Computed values

| Crystal | Case | Functional | Remark | Result |
|---|---|---|---|---|
| (100) face of silicon in the 2×1 reconstruction, with each dimer passivated by one NH₂ and one H and NH₂ confined to one side of the row | etch step (*Si)2(*SiH)Si(NH2) + HF(g) + H2O(g) → (*Si)2(*SiH)SiF + H2O(g) + NH3(g) (HF replacing NH2, with H2O as the proton's relay), periodic slab with a lateral area of 1.18 nm² | transition-state theory on HSE06-D3(BJ)//r2SCAN+rVV10 | r2SCAN+rVV10 missed its lab check on barriers | log10 of the rate constant of crossing the barrier in s⁻¹ (from the adsorbed state, 25 °C) 4.0; log10 of the rate constant of crossing the barrier in s⁻¹ (from the adsorbed state, 250 °C) 7.6; log10 of the rate constant of crossing the barrier in s⁻¹ (from the adsorbed state, 600 °C) 9.6 |
| SiO₂(101) surface (α-cristobalite) bearing 4.9 OH/nm² as single silanols | reaction O-SiMe2(NMe2)* + O3 → O-SiMe(NMe2)(CH2-OOOH)* (oxidant's insertion; following O-H* + SiMe2(NMe2)2 → O-SiMe2(NMe2)* + HNMe2; the grafted Si is bonded to one O of the surface), 1.63 nm² slab cell | transition-state theory on r2SCAN+rVV10 | not checked against measurements; an electron probably moves on adsorption; one determinant describes ozone poorly; the surface has already gained unpaired spins | log10 of the rate constant of crossing the barrier in s⁻¹ (from the adsorbed state, 100 °C) 2.5; log10 of the rate constant of crossing the barrier in s⁻¹ (from the adsorbed state, 200 °C) 4.8; log10 of the rate constant of crossing the barrier in s⁻¹ (from the adsorbed state, 300 °C) 6.3; log10 of the rate constant of crossing the barrier in s⁻¹ (from the adsorbed state, 400 °C) 7.4 |